Simulation summary

compound, symmetry, case, theory, result
Sn₃Si₂Ge, Imm2, -, r2SCAN meta-GGA, energy of formation 0.09 eV/atom
BaAu2, P6/mmm, on the lattice of BaCu2, HSE06 hybrid DFT, calculated band gap 0.00 eV
Mg6IrCu2, P-3m1, -, HSE06 hybrid DFT, calculated band gap 0.00 eV
MgHg₂Zn₅S₈, P3m1, -, DFT (PBEsol), elastic Debye temperature 273.2 K
CaP₂, P2₁/m, using the CaAs₂ cell parameters, DFT (PBEsol), density of states within about 0.2 eV of the Fermi level 0.241 states/eV per atom
Pb₄CdSnTe₆, P3̄m1, -, B1WC, calculated band gap 0.92 eV
Mg₂Hg₂Zn₃Te₇, R3m, -, PET-OMat-S (machine-learned potential), elastic constant C44 13.62 GPa; Poisson's ratio (Hill average) 0.318; longitudinal speed of sound in a polycrystal 3.208 km/s; transverse speed of sound in a polycrystal 1.659 km/s; elastic Debye temperature 172.3 K
Sr₂K₂NiO₂Se₂, I4/mmm, -, r2SCAN meta-GGA, volume 21.1 Å³/atom